DFT results

According to rev-vdW-DF2, Co₂Fe [P6̄m2, #187] has a net spin moment of 1.41 μ_B/atom.
At the PBE+D3 level, a (010)-oriented film of AlGaInAs₃ (about 10 Å thick ({100} on the underlying tetragonal axes)) shows an E_vac − E_VBM of 4.95 eV.
According to DFT (PBE), the AuCoGe₂ (100) surface [Pmn2₁, #31] (3.6 Å film) has an average distance from each atom to its closest neighbor of 2.361 Å, a slab thickness between the outermost nuclei of 2.688 Å and a shortest interatomic contact of 2.246 Å.
According to PET-OMAD-S (machine-learned potential), the Mo₅Nb (010) surface [Cmmm, #65] (8.9 Å film) has a surface energy of 2.85 J/m^2.
According to LAK, Nb₂ZrSrO₈ [C2, #5] (remark: doubtful: it includes the strain energy of another functional's geometry) has a formation energy from the elements of -3.33 eV atom⁻¹.
At the DFT (r2SCAN) level, MoVTi₂Si₈ [C222, #21] shows an average bond length from V to its 10 closest atoms of 2.616 Å.
According to DFT (PBE), AlInO₃ [R32, #155] has a bulk elastic modulus of 187 GPa.
At the DFT-LDA level, Ga₆In₆S₆TeSe₅ [P31m, #157] (remark: doubtful: it includes the strain energy of another functional's geometry) shows a mixing energy relative to InGaSSe and InGaSTe in the P6̄m2 structure of 0.514 meV atom⁻¹.
At the PET-OMat-S (machine-learned potential) level, W₃Nb [Cmmm, #65] shows a G_Hill of 106.1 GPa, a Hill Young's modulus EH of 280.5 GPa, a Poisson's ratio νH in the Hill approximation of 0.322, a polycrystalline P-wave velocity of 5.006 km/s, a vt (polycrystal) of 2.568 km/s and an elastic Debye temperature θD of 335.6 K.
According to PET-OMAD-S (machine-learned potential), ZrHf₅N₆ [C2/m, #12] (remark: without LO-TO splitting) has a highest phonon wavenumber at q = 0 (without LO–TO splitting) of 569 cm⁻¹.
According to DFT (r2SCAN), the GaInAl₂Te₃Se (010) surface [Immm, #71] (11.7 Å film) (remark: doubtful) has a WF of 4.20 eV.
According to DFT (r2SCAN), a sheet of WMoTe4 [Pmma] (2 layers) has a conduction band minimum below the vacuum level of 3.77 eV.
At the DFT-LDA level, the ordered KCl₀.₅I₀.₅ (112̄0) surface [R3̄m, #166] (6.8 Å film) shows an E_vac − E_VBM of 5.49 eV.
According to DFT (PBE), a two-dimensional structure of In₄Se₂TeS (remark: doubtful) has an E_vac − E_VBM of 5.76 eV.
According to DFT-LDA, a sheet of r-BN [R3m] (1 layer) has a conduction band minimum below the vacuum level of 1.48 eV. Experimentally, BN (cubic, F-43m) has an electron affinity of -0.3 eV.
According to DFT (r2SCAN), Cuᵢ[0] in rock-salt MgSe (32-atom cell) has a computed largest Eg near the Fermi energy of 2.346 eV and a computed electronic gap between occupied and empty levels of 0.000 eV. In the lab, undoped MgSe (zincblende, F-43m) shows a band gap of 4.0 eV.
According to LAK, the Zn₃Cd₂Se₄Te (100) surface [Imm2, #44] (6.3 Å film) has a conduction band minimum below the vacuum level of 3.78 eV.
At the MACE-MPA-0 (machine-learned potential) level, In2ScGaO6 [R3] shows a G_Hill of 70.48 GPa, a Hill Young's modulus EH of 184.9 GPa, a frequency of the highest optical mode at Γ in the computed cell of 612.4 cm⁻¹, a mixing energy relative to InScO₃ and InGaO₃ in the R3c structure of 8.341 meV atom⁻¹, a Poisson's ratio νH in the Hill approximation of 0.312 and a polycrystalline P-wave velocity of 6.510 km/s.
According to DFT-LDA, Sn₃K₈SiO₁₂ [Pm, #6] has a volume of 15.7 Å^3/atom.
At the revPBE level, the AlGa₂N₃ (010) surface [Imm2, #44] (9.5 Å film) (remark: doubtful: it includes the strain energy of another functional's geometry) shows a surface energy of 1.72 J/m^2.
At the PET-OMat-S+D3(BJ) (machine-learned potential) level, Hf2ZrS6 [C2/m] shows a bulk elastic modulus of 42 GPa.
According to DFT (PBEsol), a (111) slab of cuprite (Cu₂O) (4.9 Å film) has a conduction band minimum below the vacuum level of 4.44 eV. Experiment gives Cu2O (cuprite, Pn-3m) an electron affinity of 3.1 eV (300 K, approximate).
At the PBE+D3 level, alpha-SnO shows a formation energy from the elements of -1.21 eV atom⁻¹. Measurements on it find a formation enthalpy of -68.4 kcal/mol (single crystal, 298 K).
According to PET-OMat-S (machine-learned potential), ordered Sn₀.₂₅Si₀.₇₅ [Cm, #8] has a G_Hill of 40.79 GPa, a Hill Young's modulus EH of 101.7 GPa, a Poisson's ratio νH in the Hill approximation of 0.246, a polycrystalline P-wave velocity of 5.864 km/s, a vt (polycrystal) of 3.403 km/s and an elastic Debye temperature θD of 390.2 K.